Simulation summary

Compound & System & Method & Remark & a$_{iso}$(¹⁴N) [MHz] & Axial part b of the ¹⁴N hyperfine interaction (A∥ = a$_{iso}$ + 2b) [MHz] & ¹⁴N nuclear quadrupole coupling constant [MHz] & EFG asymmetry parameter η & Voronoi atomic spin population ρ [electrons] & s-orbital spin population in the atom's PAW sphere [electrons] \\
\hline
β-Si$_{3}$N$_{4}$ & O$_{N}$-v$_{N}$ complex, charge +1, spin 1/2, on the N site with 3 Si at a mean 1.73 Å and the N site with 3 Si at a mean 1.74 Å, about Cs symmetry, nucleus: N with 3 Si at 1.71 to 1.75 Å, 3.6 Å from the atom with the most spin, mean of 2 alike & DFT-HSE06 & this charge is never the stable one & 7.68 & 1.22 & -2.31 & 0.22 & 0.022 & 0.003 \\